DFT results

formula  symmetry  functional  result
ZrNbNi2Ge2  No. 31  SevenNet-0 (machine-learned potential)  mean atomic volume 15.2 Å3/atom
Sc5GaN6  No. 123  HSE  calculated band-gap energy 1.10 eV
Ta  Pm-3n  r²SCAN  electronic density of states near the Fermi level (within about 0.2 eV) 0.758 states/eV per atom
Ag2TaNbO6  R3  DFT-LDA  calculated band-gap energy 1.87 eV